Calculated properties

HSE06 gives Al4 As1 Ga3 P6 in R3m (+3.6% (0001) biaxial strain) a theoretical band gap of 1.98 eV.
PBEsol predicts that Ag1 Al5 Ti4 in P4/mmm (+0.8% [001] uniaxial strain) has a density of states within about 0.2 eV of the Fermi level of 0.747 states/eV per atom, an energy relative to the unstrained cell of 0.307 meV/atom and a uniaxial stress, positive in tension of 0.677 GPa.
RPA@r2SCAN gives Ag2 Cu1 Ga2 in C2/m (remark: doubtful: it includes the strain energy of another functional's geometry) a formation energy of 0.03 eV per atom.
r2SCAN gives Ca2 Sb2 Zn1 in C2/m (+2% (010) biaxial strain) a longest distance from Zn to its first shell of neighbours of 3.140 Å and a strain normal to the (010) plane of -1.001 %.
PBEsol gives Hf1 O7 Sr3 Ti1 in I4mm (+2.25% biaxial strain in (110), no Poisson relaxation) an energy relative to the unstrained cell of 13.51 meV/atom and a mean in-plane stress, positive in tension of 6.867 GPa.
r2SCAN+rVV10 predicts that C1 O2 V6 in P-31m has a volume of 10.5 Å³ per atom.
r2SCAN gives Cs1 In1 Se1 in P4/nmm a volume of 38.4 Å³ per atom.
evGW0@r2SCAN predicts that S1 Te5 Zn6 in P3m1 (-3% (10-10) biaxial strain) has a theoretical band gap of 1.66 eV.
r2SCAN predicts that USn in P63/mmc (remark: doubtful: it relaxed to a cell whose proportions differ from the given one's by over 8%) has a formation energy of 0.14 eV per atom.
SCAN gives an isolated sheet of C3NH5Br an electron affinity of 2.54 eV.
GFN1-xTB (tight binding) predicts that Mo1 Nb1 Se4 in Amm2 (remark: doubtful: it relaxed to a cell whose proportions differ from the given one's by over 8%) has a density of states within about 0.4 eV of the Fermi level of 0.588 states/eV per atom and an energy relative to the Pmmn order of 49.52 meV/atom.
LDA predicts that Ir8Ge in I4/mmm has a density of states within about 0.2 eV of the Fermi level of 1.151 states/eV per atom.